| formula | symmetry | system | functional | remark | result |
|---|---|---|---|---|---|
| monoclinic ZrO2 | P21/c | W on Zr's site, charge 0, spin 1, about C1 symmetry, nucleus: O with 1 W at 2.02 Å and 2 Zr at 2.07 to 2.18 Å, 2.02 Å from the atom with the most spin | r2SCAN on HSE06 geometries | - | ¹⁷O quadrupolar coupling constant CQ -2.02 MHz; Voronoi spin population of the atom 0.055 electrons |
| α-Al2O3 | - | Ga_Al-O_i, charge -1, spin 1/2, about C1 symmetry, nucleus: O with 3 Al at 1.81 to 1.96 Å and 1 Ga at 1.91 Å, 3.86 Å from the atom with the most spin | r2SCAN on HSE06 geometries | this charge is never the stable one | ¹⁷O quadrupolar coupling constant CQ -2.48 MHz; Voronoi spin population of the atom 0.049 electrons |
| tetragonal rutile SnO2 | - | point defect Ni_Sn, charge -2, spin 1, about D2h symmetry, nucleus: O with 3 Sn at 2.04 to 2.09 Å, 4.69 Å from the atom with the most spin, mean of 2 alike | r2SCAN on HSE06 geometries | - | ¹⁷O quadrupolar coupling constant CQ 6.15 MHz; Voronoi spin population of the atom 0.005 electrons |
| ordered Hf0.5Zr0.5O2 | Pc, No. 7 | F_O-Si_Hf, polar orthorhombic phase, Hf and Zr in alternate (001) planes, charge 0, spin 1/2, on the O site with 2 Hf and 1 Zr at a mean 2.11 Å, about C1 symmetry, nucleus: O with 1 Hf at 2.09 Å and 2 Zr at 2.09 to 2.17 Å, 2.53 Å from the atom with the most spin | r2SCAN on HSE06 geometries | this charge is never the stable one | ¹⁷O quadrupolar coupling constant CQ 1.30 MHz; Voronoi spin population of the atom 0.040 electrons |
| MgO | Fm-3m, No. 225 | Ti_Mg-V_O, charge +1, spin 1/2, about C2v symmetry, nucleus: O with 5 Mg at 2.11 to 2.12 Å and 1 Ti at 2.13 Å, 2.13 Å from the atom with the most spin | DD-PBE0 on HSE06 geometries | the sign means little, as η is near 1 | ¹⁷O quadrupolar coupling constant CQ 0.72 MHz |
| β-Ga2O3 | - | Al_Ga-Fe_Ga, charge 0, spin 5/2, on the Ga site with 6 O at a mean 2.00 Å and the Ga site with 6 O at a mean 2.00 Å, about C1 symmetry, nucleus: O with 2 Ga at 1.83 to 1.95 Å and 1 Fe at 1.96 Å, 1.96 Å from the atom with the most spin | r2SCAN on HSE06 geometries | - | ¹⁷O quadrupolar coupling constant CQ 4.17 MHz; Voronoi spin population of the atom 0.154 electrons |
| rutile TiO2 | P42/mnm | Co on Ti's site, charge 0, spin 1/2, about C1 symmetry, nucleus: O with 2 Ti at 1.87 to 2.07 Å and 1 Co at 1.89 Å, 1.89 Å from the atom with the most spin | r2SCAN on HSE06 geometries | a lower, rearranged state exists | ¹⁷O quadrupolar coupling constant CQ -5.29 MHz; Voronoi spin population of the atom 0.011 electrons |
| m-HfO2 | - | Ba_Hf-Nb_Hf, charge 0, spin 1/2, about C1 symmetry, nucleus: O with 2 Hf at 2.00 to 2.06 Å, 1 O at 2.04 Å and 1 Ba at 2.45 Å, 2.04 Å from the atom with the most spin | r2SCAN on HSE06 geometries | this charge is never the stable one | ¹⁷O quadrupolar coupling constant CQ -5.86 MHz; Voronoi spin population of the atom 0.415 electrons |
| zircon-type ZrSiO4 | - | F_O-H_i, charge -1, spin 1/2, about C1 symmetry, nucleus: O with 1 Si at 1.65 Å and 2 Zr at 2.17 to 2.25 Å, 4.49 Å from the atom with the most spin | r2SCAN on HSE06 geometries | the sign means little, as η is near 1 | ¹⁷O quadrupolar coupling constant CQ 2.94 MHz |
| hafnon (HfSiO4) | - | point defect Co_Hf, charge -1, spin 2, about C2v symmetry, nucleus: O with 1 Si at 1.63 Å, 1 Co at 2.03 Å and 1 Hf at 2.23 Å, 2.03 Å from the atom with the most spin, mean of 2 alike | DD-PBE0 on HSE06 geometries | the sign means little, as η is near 1 | ¹⁷O quadrupolar coupling constant CQ 3.18 MHz |
| wurtzite ZnO | P6_3mc, No. 186 | Ag_Zn-N_O, charge 0, spin 1, about C1 symmetry, nucleus: O with 3 Zn at 1.93 to 1.94 Å and 1 Ag at 2.25 Å, 3.44 Å from the atom with the most spin | r2SCAN on HSE06 geometries | the ground state is unsure | ¹⁷O quadrupolar coupling constant CQ 1.08 MHz; Voronoi spin population of the atom 0.063 electrons |
| hexagonal La2O3 | P-3m1 | Cr on La's site, charge -1, spin 2, about C1 symmetry, nucleus: O with 3 La at 2.27 to 2.34 Å, 3.29 Å from the atom with the most spin | r2SCAN on HSE06 geometries | - | ¹⁷O quadrupolar coupling constant CQ 1.10 MHz; Voronoi spin population of the atom 0.015 electrons |
| alpha-quartz SiO2 | - | point defect Ir_i, charge 0, spin 1/2, about C1 symmetry, nucleus: O with 2 Si at 1.63 to 2.03 Å and 1 Ir at 1.97 Å, 1.97 Å from the atom with the most spin | PBEsol on HSE06 geometries | the sign means little, as η is near 1 | ¹⁷O quadrupolar coupling constant CQ 4.77 MHz |
| α-quartz GeO2 | P3121 | Y on Ge's site, charge +1, spin 1, about C1 symmetry, nucleus: O with 1 Ge at 1.78 Å, with the most spin | r2SCAN on HSE06 geometries | a lower, rearranged state exists; the ground state is unsure | ¹⁷O quadrupolar coupling constant CQ -13.7 MHz; Voronoi spin population of the atom 0.960 electrons |